Calculated properties

Calculations on CaV₂O₆ [C2/m, No. 12] with HSE06 yield a calculated least direct gap of 4.65 eV, a density of 2.90 g/cm³ and an energy above competing phases of -30 meV/atom.
With HSE06, we obtain for KBaBP₂O₈ [Cc, No. 9] a calculated least direct gap of 7.24 eV and a calculated band gap with spin-orbit coupling of 7.19 eV.
With r²SCAN, we obtain for CuGaSnSe₄ [I-4, No. 82] a calculated least direct gap of 0.79 eV.
Calculations on CuBe₂GaSe₄ [I-42m, No. 121] with HSE06 yield a calculated least direct gap of 2.82 eV.